| Compound | System | Functional | Remark | Result |
|---|---|---|---|---|
| defect complex of N_O and F near the interface of amorphous Al2O3 on amorphous InGaZnO4 | 0.2 Å into the a-InGaZnO4 from interface 1 | TASK | one site in one model; the glass itself may hold the carrier; includes a wider rearrangement of the stack; the same calculation in HSE06 missed its lab check | thermodynamic transition level ε(+1/-2) relative to the valence band maximum of amorphous InGaZnO4 1.55 eV |
| iron substituting for gallium near the interface of amorphous SiO2 on amorphous InGaZnO4, model 2 | 4.1 Å into the a-InGaZnO4 from interface 1 | HSE06 | one site in one model; the glass itself may hold the carrier; this method missed its lab check | thermodynamic transition level ε(+1/0) relative to the valence band maximum of amorphous InGaZnO4 0.67 eV |
| interstitial O atom in the vicinity of the a-HfO2/a-InGaZnO4 interface | 1.8 Å into the amorphous HfO2 from interface 1, bonded to 3 Hf at charge +2, bonded to 1 Ga + 2 Hf + 1 In at charge -2 | TASK | one site in one model; a metastable level in HSE06; the defect moves or rebonds away from this site; its depth differs with its charge; the same calculation in HSE06 missed its lab check | thermodynamic transition level ε(-1/-2) relative to the valence band maximum of amorphous InGaZnO4 0.30 eV |